Simulation summary

MoRu (space group P-3m1) by HSEsol → volume per atom 14.2 Å³/atom
MoTa₁₁ (space group Cmmm) by EAM (force field) → bulk modulus B0 197 GPa
AlIr₄Pt₈TaTi₂ (space group Fmm2) by MACE-MPA-0 (machine-learned potential) → Hill-averaged shear modulus GH 128.8 GPa, modulus of elasticity (Hill average) 336.5 GPa, Poisson's ratio (Hill) 0.306, polycrystalline longitudinal sound velocity 5.044 km s⁻¹, polycrystalline shear wave velocity 2.668 km s⁻¹, Debye temperature (elastic) 359.2 K
Cs₂I₆Po (space group Fm-3m), +3% (110) biaxial strain by HSE12 → calculated band-gap energy 2.57 eV
NaRhSe₂ (space group R-3m) by PET-OMat-S (machine-learned potential) → C44 19.32 GPa, Poisson's ratio (Hill) 0.293, polycrystalline longitudinal sound velocity 3.945 km s⁻¹, polycrystalline shear wave velocity 2.134 km s⁻¹, Debye temperature (elastic) 257.3 K
Al₂NiSe₄ (space group C2/m) by SevenNet-l3i5 (machine-learned potential) (remark: not the ground state) → formation energy from the elements -0.61 eV/atom
AsIn₆P₄Sb (space group P3m1) by PET-MAD-S 1.6 (machine-learned potential) → C44 22.42 GPa, Poisson's ratio (Hill) 0.305, Vickers hardness (empirical model) 4.028 GPa, polycrystalline longitudinal sound velocity 4.326 km s⁻¹, polycrystalline shear wave velocity 2.293 km s⁻¹, Debye temperature (elastic) 252.7 K
Fe3Rh2PtNi2 (space group Cm) by HSE (remark: doubtful: it includes the strain energy of another functional's geometry) → formation energy from the elements -0.28 eV/atom
Ba2AuP (space group R3m) by N12 (remark: doubtful) → direction-averaged hole mass mh (harmonic mean) 2.352 m_0
Hg₈SeTe₇ (space group R3m) by MACE-MPA-0 (machine-learned potential) (remark: without LO-TO splitting) → highest optical phonon frequency at Γ 147 cm^-1
S₂SeSn₄Te (space group R3m) by r²SCAN50 (remark: doubtful) → calculated band-gap energy 1.54 eV
Ag₂Al₆CoRu (space group P3m1) by GGA-PBEsol → volume per atom 15.7 Å³/atom
Co₆Fe₄Pd₅Pt (space group P-1) by GGA-PBEsol (remark: doubtful: the cells may differ in a second way, such as a distortion that only some of them made, so their differences needn't come from the stated change) → average DOS within approximately ±0.4 eV of the Fermi level 1.062 states/eV per atom, spin polarization around the Fermi energy -63.44 %, maximum local spin moment 2.791 μB
Cu₄NbRu₂Ta (space group Pmm2), +2% [001] uniaxial strain by PET-OMAD-S (machine-learned potential) → strain energy 2.309 meV atom⁻¹, tension-positive uniaxial stress 2.688 GPa
Ge₂N₂O (space group Imm2), -1% (100) biaxial strain by GGA-PBEsol → ε(0) 7.8
Se₃SnZn (space group R-3) by LDA → calculated band-gap energy 0.15 eV